Computed values

| crystal | symmetry | method | Drude plasma energy ħω_p [eV] |
|---|---|---|---|
| Pt5TlP | P4/mmm | r2SCAN, from the optical spectrum | 3.54 |
| scandium zirconium nitride (Sc₂ZrN₃) | C2/m | r2SCAN, from the optical spectrum | 5.64 |